Computed values

## YCoGe₂ (space group Cmcm, orthorhombic)
r²SCAN+SOC + Boltzmann transport results
remark: the same calculation in r2SCAN missed its lab check
electron-phonon resistivity at 673 K along [100]: 42.8 μΩ cm
electrical resistivity due to phonon scattering at 673 K, current along b: 148 μΩ cm
phonon-limited electrical resistivity along c at 673 K: 34.6 μΩ cm
direction-averaged phonon-limited resistivity at 673 K: 50.8 μΩ cm